Mn2TaTi3 (space group P4/mmm, no. 123) by r²SCAN+SOC → orbital magnetic moment of tantalum with spins along c 0.005 μ_B, orbital magnetic moment of manganese with spins along c 0.010 μ_B, orbital magnetic moment of tantalum with spins along the a axis 0.002 μ_B, orbital magnetic moment of manganese with spins along the a axis 0.015 μ_B
AgYLaCa (space group P4mm, no. 99) by DFT-r2SCAN → EFG Vzz (Ca) -1.10 ×10²¹ V/m², Ca quadrupolar asymmetry parameter ηQ 0.30, magnitude of e²qQ/h at the Ca site 1.08 MHz, highest Ca NQR frequency 0.230 MHz, EFG Vzz (La) -5.85 ×10²¹ V/m², La quadrupolar asymmetry parameter ηQ 0.42
SnMn2Sr2O8 (space group C2/m, no. 12) by r²SCAN+U → √⟨u_a²⟩ of Sn at 298 K 0.067 Å, Sn rms displacement from equilibrium along b, ⟨u_b²⟩^(1/2), at 298 K 0.067 Å, square root of the c-axis mean-square displacement (MSD) of Sn at 298 K 0.053 Å, √⟨u_a²⟩ of O at 298 K 0.081 Å, O rms displacement from equilibrium along b, ⟨u_b²⟩^(1/2), at 298 K 0.079 Å, square root of the c-axis mean-square displacement (MSD) of O at 298 K 0.076 Å
BiYO4 (space group P2/c, no. 13), W_Bi center, chemical potentials set by the host's decomposition products by r²SCAN with HSE06 band edges (remark: further charges may be stable) → formation energy at the VBM for charge state +1 -1.72 eV, formation energy at the VBM for charge state 0 0.43 eV
C10H8ClMnN3O2 (space group P-1, no. 2) by r²SCAN+SOC → local orbital moment on Mn with [−0.41 1 0.37] as the spin quantisation axis 0.002 μ_B, local orbital moment on Mn with [0.52 −0.19 1] as the spin quantisation axis 0.002 μ_B
PdBaO3 (space group P63cm, no. 185), temp. 300 K by DFT-r2SCAN → median speed of the phonons responsible for heat conduction along the easiest heat-flow direction 5.8 km/s
HgZn3(CO3)4 (space group R32) by DFT-r2SCAN → EFG Vzz (Hg) -6.61 ×10²¹ V/m², Hg quadrupolar asymmetry parameter ηQ 0.00, magnitude of e²qQ/h at the Hg site 61.9 MHz, highest Hg NQR frequency 30.9 MHz
Au3Rh2Hf3 (space group P-62m, no. 189) by DFT-r2SCAN → Hf quadrupolar asymmetry parameter ηQ 0.08
Ru5MnNb4 (space group C2/m, no. 12) by DFT-r2SCAN → spin stiffness D 512 meV Å², exchange stiffness parameter 3.7 pJ/m
CrRh2Si (space group I4/mmm, no. 139) by r²SCAN+SOC → orbital magnetic moment of chromium with spins along c 0.006 μ_B, orbital magnetic moment of chromium with spins along the a axis 0.017 μ_B
monazite-type BiAsO4, O_i center, Δμ at the growth limit of lowest defect ΔHf by r²SCAN with HSE06 band edges (remark: further charges may be stable) → formation energy at the VBM for charge state +2 0.56 eV
TiCr2Se4 (space group C2/m, no. 12) by r²SCAN+SOC → local orbital moment on Ti with [1 0 0.97] as the spin quantisation axis -0.033 μ_B, orbital moment μL of Ti for b-axis magnetisation -0.019 μ_B
rock-salt PbSe, Se_Pb center by DFT-HSE06 (remark: further charges may be stable) → charge-state transition level (2+/0) referenced to the VBM 0.10 eV, charge-state transition level (2+/0) under the CBM 0.62 eV, charge-state transition level (0/2-) referenced to the VBM 0.13 eV, charge-state transition level (0/2-) under the CBM 0.59 eV
GaIn2 (space group I4/mcm, no. 140) by DFT-r2SCAN → hull distance 54 meV/atom
YCuS2 (space group Pnma) by DFT-r2SCAN → valence-band Fröhlich constant 1.43, polaron binding energy Ep (holes) 53 meV, m_pol (holes) 1.5 mₑ
ML h-BN/rhodium (110) interface by r²SCAN+rVV10 → vacuum level shift on adding the 2D layer -0.954 eV